Simulation summary

## MgZn₃S₃Te [R3m, no. 160]
DFT-LDA results
remark: doubtful: it includes the strain energy of another functional's geometry
formation energy: -0.8 eV per atom

## FeRh₂Pt₃ [P3m1, no. 156]
optPBE-vdW results
remark: doubtful: it includes the strain energy of another functional's geometry
formation energy: 0.0 eV per atom

## KLaSn₂O₆ [P4/mmm, no. 123]
SCAN results
formation energy: -2.4 eV per atom

## Co₃PtAl₂ [Cm, no. 8]
TM results
remark: doubtful: it includes the strain energy of another functional's geometry
formation energy: -0.3 eV per atom

## Y₂CoCrO₆ [R-3, no. 148]
GGA-PBEsol results
formation energy: -2.6 eV per atom

## Ba2Cu6In [P-3m1]
r2SCAN meta-GGA results
formation energy: 0.1 eV per atom

## Sr2Pd2TeSeO12 [C2]
MACE-MPA-0 (machine-learned potential) results
formation energy: -1.4 eV per atom

## Ga₃Al₃P₄Sb₂ [P3m1, no. 156]
r2SCAN+rVV10 results
remark: doubtful: it includes the strain energy of another functional's geometry
formation energy: -0.4 eV per atom

## Ni₂CoAl₃ [P3m1, no. 156]
RPA@PBEsol results
remark: doubtful: it includes the strain energy of another functional's geometry
formation energy: -0.2 eV per atom

## CaTlInPbI₆ [R3, no. 146]
PET-OMat-S (machine-learned potential) results
formation energy: -1.0 eV per atom

## SrPtGa [P2₁3, no. 198]
MACE-MPA-0 (machine-learned potential) results
formation energy: -0.8 eV per atom

## Mg₂NiLi [Fm-3m, no. 225]
SCAN results
formation energy: -0.1 eV per atom